First-principles data

We ran r²SCAN on an O atom (bonded to 2 In and 1 Ga; 3.12 Å from the defect) at an O vacancy holding one H (charge +1; as H on metal; the missing O was bonded to 2 In and 1 Ga; nearest metals Ga at 1.8 Å, In at 2.3 Å, In at 2.7 Å, Zn at 3.2 Å and In at 3.5 Å) in a-InGaZnO4 (low density, 4.75 g/cc) (remark: such values missed their lab check; a learned potential made the glass) and found that its C_Q (e²qQ/h) of ¹⁷O is 5.41 MHz and its EFG asymmetry parameter η is 0.47.